Q: What does HSE give for the Ti-Fe-Pt compound TiFePt$_2$ in #139?
A: The ΔH$_f$ is -0.9 eV/atom.